S substituting for O (next to 2 Al and 2 Mg) in MgAl2O4 (Cmcm) (1 in 40) was studied in DFT (LDA) (remark: doubtful: it includes the strain energy of another functional's geometry), where its energy of substitution equals 6.50 eV.
Within DFT (r2SCAN), Nb-site Lu (LuNb) in fergusonite lanthanum niobate (C2/c, #15) (1-in-4 replacement) is found to have an energy of substitution of 3.76 eV.
Sb substituting for Ge in YGe (Pnma) (1 in 16) was studied in AM05 (remark: doubtful: it includes the strain energy of another functional's geometry), where its energy of substitution equals 0.23 eV.
Within MACE-MPA-0 (machine-learned potential), Ni-site Ru (RuNi) (site 1 of 3) in Pt5Ni3Si8 (Pm, #6) (1-in-6 replacement) is found to have an energy of substitution of -0.36 eV.